Simulation summary

When O3Ra2Rb2 (No. 12) is calculated with r2SCAN+rVV10, the formation energy is -1.94 eV/atom.

We ran r2SCAN meta-GGA on Pt6RhZn (No. 123) and found that its formation energy is -0.19 eV/atom.

When Cu(PF6)F (Imma) is calculated with r2SCAN+U, the formation energy is -2.49 eV/atom.

We ran r2SCAN meta-GGA on AsLa2Pt4Sn3 (No. 115) and found that its formation energy is -0.95 eV/atom.

We ran r2SCAN meta-GGA on Nb2W4Si5 (Ibam) and found that its formation energy is -0.33 eV/atom.

We ran r2SCAN+rVV10 on C26H34N2O4 (No. 1) and found that its formation energy is -0.14 eV/atom.

When CuPdZn2 (No. 225) is calculated with r2SCAN meta-GGA, the formation energy is -0.33 eV/atom.

We ran r2SCAN meta-GGA on Si4Y3Zn4 (No. 71) and found that its formation energy is -0.60 eV/atom.

We ran r2SCAN meta-GGA on BaCa2In4Mg (No. 166) and found that its formation energy is -0.45 eV/atom.

We ran r2SCAN+rVV10 on Br6CdGeLi2 (No. 146) and found that its formation energy is -1.15 eV/atom.

We ran r2SCAN+rVV10 on RhTeI (C2/m) and found that its formation energy is -0.42 eV/atom.

We ran r2SCAN meta-GGA on Ag5Cu2Zn4 (No. 12) and found that its formation energy is 0.00 eV/atom.

We ran r2SCAN meta-GGA on Bi2CaO4 (No. 43) and found that its formation energy is -1.74 eV/atom.

When Fr2Po3Sn (No. 12) is calculated with r2SCAN+rVV10, the formation energy is -0.68 eV/atom.

When Y2Au4ZnAl3 (P-4m2) is calculated with r2SCAN meta-GGA, the formation energy is -0.72 eV/atom.

We ran r2SCAN meta-GGA on As4Cu2GeSn (No. 82) and found that its formation energy is -0.02 eV/atom.